At the RPBE//r2SCAN+rVV10 level, the etch step (*O)Si(CH3)3 + FNO(g) → (*O)SiF(CH3)2 + CH3(NO)(g) (FNO replacing CH3) on α-cristobalite SiO2(101) with 2.4 OSiMe3 and 2.4 OH per nm² (1.63 nm² cell) (remark: not checked against measurements; a better way to the gas may need less; a structure isn't fully relaxed) shows a desorption energy of the gaseous product of -0.16 eV. At the scalar-relativistic MP2 level, an isolated pair of neutral Ni and Br atoms (lowest electronic state found, head-on collision, by centre-of-mass energy) (remark: not checked against measurements) shows a distance of closest approach (at 1000 eV) of 0.575 Å. At the binary-encounter-Bethe (BEB) theory on Hartree-Fock orbitals with an ωB97M-V threshold level, gaseous BCl2(OH2) (name: aquadichloroboron) (remark: not checked against measurements) shows an electron-impact ionization rate coefficient (Maxwellian electrons, kT = 2 eV) of 5.3e-16 m³/s, an electron-impact ionization rate coefficient (Maxwellian electrons, kT = 3 eV) of 3.1e-15 m³/s, an electron-impact ionization rate coefficient (Maxwellian electrons, kT = 5 eV) of 1.7e-14 m³/s and an electron-impact ionization rate coefficient (Maxwellian electrons, kT = 10 eV) of 7.8e-14 m³/s. At the DFT-r2SCAN level, an O atom (bonded to 2 In and 2 Zn; 3.64 Å from the defect) at interstitial H (charge +1; as a hydroxyl; nearest metals Zn at 2.4 Å, Zn at 2.5 Å, In at 2.5 Å, Zn at 2.5 Å and Ga at 2.6 Å) in amorphous In-Ga-Zn-O (In:Ga:Zn = 5:1:6) (remark: not checked against measurements; a learned potential made the glass; without the cell's charged background, about 0.2 eV higher per unit of positive charge; with the core hole its sign may differ) shows an initial-state O 1s binding-energy shift (relative to its element's mean in the defect-free film) of 0.20 eV and an initial-state O 1s binding-energy shift (relative to the same atom without the defect) of 0.11 eV. According to DFT-r2SCAN, a hydrogen–oxygen defect pair (Hᵢ–Oᵢ) in 4H-silicon carbide (most stable configuration of each charge state) (remark: not checked against measurements) has a relaxation volume (charge -1, Fermi level at the valence band top) of 12.7 Å³, a relaxation volume (charge -1, Fermi level at the conduction band bottom) of 12.4 Å³, a slope of the formation energy with tensile biaxial strain in the (001) plane (charge -1, Fermi level at the valence band top) of -346 meV/%, a slope of the formation energy with tensile strain under uniaxial stress along [100] (charge -1, Fermi level at the valence band top, minimum over orientations) of -198 meV/% and a slope of the formation energy with tensile strain under uniaxial stress along [100] (charge -1, Fermi level at the valence band top, maximum over orientations) of -19 meV/%. According to HSE06-D3(BJ)//r2SCAN+rVV10, the etch step CF4(g) → CF3 (on 1 Hf and 1 O) + F (on 2 Hf) (CF4 breaking its C-F bond) on pristine monoclinic HfO₂(001) (surface unit cell of 1.06 nm²) (remark: not checked against measurements; the surface is metastable, as it has a lower form) has an activation barrier (from the adsorbed state) of 1.85 eV, a transition-state energy (relative to the separated reactants) of 1.61 eV, a reverse barrier of 4.42 eV and an overall barrier (largest rise from any state to a later one) of 1.85 eV. According to HSE06 on r2SCAN geometries, a Zn atom (bonded to 5 O; 3.74 Å from the defect) at interstitial H (charge -1; as a hydroxyl; nearest metals Zn at 2.4 Å, Zn at 2.4 Å, Zn at 2.6 Å, Ga at 2.7 Å and Ga at 2.8 Å) in amorphous In-Ga-Zn-O (In:Ga:Zn = 1:3:6) (remark: such values missed their lab check; a learned potential made the glass; metals trap two of the electrons, and in HSE06 such forms are almost never as stable as charge +1; includes a lasting rearrangement of the glass) has a quadrupole coupling C_Q of ⁶⁷Zn of 11.2 MHz. At the ωB97M-V//ωB97X-D3(BJ) level, gaseous TaBr5 (name: tantalum pentabromide) shows a change in the cation's energy on relaxing from the neutral's geometry (the cation is rearranged) of -0.97 eV and a change in the anion's energy on relaxing from the neutral's geometry of -0.23 eV. According to DFT-r2SCAN, an O atom (of a hydroxyl; neighbours Ga at 1.97 Å (which has 5 O), In at 2.14 Å (5 O); H at 0.987 Å; 0.99 Å from the defect) at an O vacancy holding two H (charge +2; as one H on metal and a hydroxyl; the missing O was bonded to 3 In and 1 Zn; nearest metals In at 2.1 Å, In at 2.1 Å, In at 2.6 Å, Zn at 2.7 Å and Ga at 3.2 Å) in amorphous InGaZnO₄ cooled from the melt at 3 K/ps (remark: such values missed their lab check; a learned potential made the glass) has a quadrupole coupling C_Q of ¹⁷O of -5.44 MHz and a field-gradient asymmetry η of 0.66. At the ωB97M-V//ωB97X-D3(BJ) level, gaseous SbMe (name: methylantimony) shows a change in the cation's energy on relaxing from the neutral's geometry of -0.04 eV and a change in the anion's energy on relaxing from the neutral's geometry of -0.03 eV. At the ωB97M-V without VV10//ωB97X-D3(BJ) level, gaseous CrO3 (name: chromium trioxide) shows a dipole moment of 2.35 D. At the B2GP-PLYP-D3(BJ)//ωB97X-D3(BJ) level, the gas-phase dissociative electron attachment e⁻ + BaS → Ba + S⁻ (remark: not checked against measurements) shows a thermochemical threshold energy at 0 K of 2.41 eV. At the rev-vdW-DF2//r2SCAN+rVV10 level, the reaction SnH2* → Sn* + H2(g) (elimination from an adsorbed fragment; the group's H leaves with one of its own H atoms) bridging the two atoms of one dimer (Ge and Ge) on otherwise clean Si(001)-2×1, with its top layer of Ge (2.36 nm² cell) (remark: not checked against measurements; the surface rearranged as it relaxed) shows a reaction energy (to the separated products) of -0.35 eV, a reaction energy (to the adsorbed products, before desorption) of -0.42 eV and a desorption energy of the gaseous product of 0.08 eV. At the transition-state theory on r2SCAN+rVV10 level, the reaction O-H* + TiCl4 → O-TiCl3* + HCl at a full inhibitor layer of aniline (bound by aniline + OH* → C6H6N* + H2O; 2.7 per nm²), less one molecule per cell, on a-TiO₂ (4.1 OH/nm²) (supercell area 1.46 nm², p_gas = 10 Pa) (remark: not checked against measurements; one patch of a glass that a learned potential made; with estimated vibrations) shows a Arrhenius activation energy of the reaction from the adsorbed state (250 °C) of 0.97 eV, a log10 of the prefactor of the reaction from the adsorbed state in s⁻¹ (250 °C) of 13.1, a log10 of the rate constant of the reaction from the adsorbed state in s⁻¹ (250 °C) of 3.7, a log10 of the reverse rate constant in s⁻¹ (250 °C) of 12.1, a Arrhenius activation energy of desorption of the gaseous product (250 °C) of 0.29 eV and a log10 of the prefactor of desorption of the gaseous product in s⁻¹ (250 °C) of 15.2. According to PBE0-D3(BJ), the gas-phase reaction IrHF2 → IrF + HF has a magnitude of the transition state's imaginary frequency of 941 cm-1, a Ir-H distance in the transition state (breaking bond) of 1.737 Å, a Ir-F distance in the transition state (breaking bond) of 2.020 Å and a F-H distance in the transition state (forming bond) of 1.130 Å. At the PBE0-D3(BJ)//ωB97X-D3(BJ) level, the gas-phase dissociative ionization e⁻ + SiH(NEt2) → SiH + NEt2⁺ (rearranged) + 2 e⁻ (remark: not checked against measurements) shows a thermochemical threshold energy at 0 K of 9.06 eV.